Simulation summary

With DFT (PBEsol), we obtain for SrMn2BiO6 (#107) (-1.2% [100] uniaxial strain) a magnetic moment of 0.70 μB per atom.

With DFT (PBEsol), we obtain for Y5InN6 (#12) a mean Y-site bond distance (CN = 6) of 2.405 Å.

With mBJ, we obtain for ferroelectric orthorhombic zirconia ((100) plane strained biaxially by +2%, remaining dimensions unchanged) an orientationally averaged effective hole mass (harmonic average) of 2.132 m_0.

With SevenNet-0 (machine-learned potential), we obtain for PbGe5C2 (P3m1) (at 8 GPa) a mean atomic volume of 16.6 Å3/atom.

With DFT (PBE), we obtain for ReNiBi (#216) a density of states N(E) averaged over approximately EF ± 0.2 eV of 1.168 states/eV per atom, a mean carrier speed at the Fermi energy of 2.616 10⁵ m/s, a spin polarization near the Fermi level of -49.57 % and a max. atomic spin moment ms of 1.645 μ_B.

With DFT (PBEsol), we obtain for Pb3MgSnS5 (I4mm) (+1% biaxial strain in the (100) plane) a cell length c of 29.00 Å, a density of 6.300 g cm⁻³, an average nearest-neighbour interatomic distance of 2.703 Å, a shortest center-to-vertex distance in the Sn coordination polyhedron of 2.630 Å, a longest Sn bond length in the first coordination shell of 3.195 Å and a strain perpendicular to the (100) plane of -0.721 %.

With Tersoff (force field), we obtain for hexagonal gallium nitride ((0001) plane strained biaxially by -1.5%) a strain energy Es of 6.905 meV/atom and an average of the two in-plane principal stresses (tension taken as positive) of -6.589 GPa.

With r2SCAN meta-GGA, we obtain for cubic cesium tin bromide (#221) a mean atomic volume of 39.9 Å3/atom.

Calculations on Ti5S8 (C2/m) (+1.2% biaxial strain in the (001) plane) with r2SCAN meta-GGA yield a computed band gap of 0.00 eV.

Calculations on Sc2InGaO6 (#164) (+0.75% [0001] uniaxial strain) with DFT (PBE) yield a strain energy Es of 0.422 meV/atom and a σ (uniaxial, tension positive) of 1.631 GPa.

With DFT (PBEsol), we obtain for LiIrAl2 (#225) (using the LiIrGa2 cell parameters) a θD from the mean sound velocity of 405.4 K.

With WC, we obtain for WMoTe4 (P-6m2) a CBM effective mass of 0.40 m_0.

With PW91, we obtain for Mo2Ru3 (#166) a computed band gap of 0.00 eV.

Calculations on InAuO (#28) with rev-vdW-DF2 yield a density of 8.940 g cm⁻³, an average nearest-neighbour interatomic distance of 2.110 Å, a lattice parameter a of 6.790 Å, a unit cell dimension b of 4.217 Å, a cell length c of 8.506 Å and a mean Au-site bond distance (CN = 2) of 2.066 Å.

Calculations on BiTiO3 (#167) with DFT (PBE) yield a density of states N(E) averaged over approximately EF ± 0.2 eV of 0.530 states/eV per atom.

With PBE+D3, we obtain for SnGe2 (#12) a mean atomic volume of 27.9 Å3/atom.

Calculations on Y4Pd4AlBi (#83) (+1.5% [100] uniaxial strain) with MACE-MPA-0 (machine-learned potential) yield a strain energy Es of 0.780 meV/atom and a σ (uniaxial, tension positive) of 0.733 GPa.

Calculations on Pd2GeSi (#4) ((100) plane strained biaxially by +3%, remaining dimensions unchanged) with DFT (PBEsol) yield a computed band gap of 0.00 eV.

Calculations on Co2CS (#31) with revPBE yield a density of states N(E) averaged over approximately EF ± 0.2 eV of 0.759 states/eV per atom.

With optB88-vdW, we obtain for Cu4InGa3O8 (P-3m1) (-2% biaxial strain in the (10-10) plane) (remark: doubtful) an orientationally averaged effective hole mass (harmonic average) of 1.828 m_0.

Calculations on TaNbAs2 (#44) ((001) plane strained biaxially by +0.5%) with PET-OMat-S (machine-learned potential) yield a mean atomic volume of 17.8 Å3/atom.

With PET-OMat-S (machine-learned potential), we obtain for AuCoSn2 (#156) a wavenumber of the lowest-lying optical phonon at the Brillouin zone centre (negative if imaginary) of 39.32 1/cm.

With DFT-LDA, we obtain for 2H-tungsten diselenide ((0001) plane strained biaxially by +1%) a computed band gap of 0.82 eV. In experiments on WSe2 (P63/mmc), the band gap is 1.2 eV (n-type).

With AM05, we obtain for LaBi3 (#221) (remark: doubtful) a mean carrier speed at the Fermi energy of 8.306 10⁵ m/s.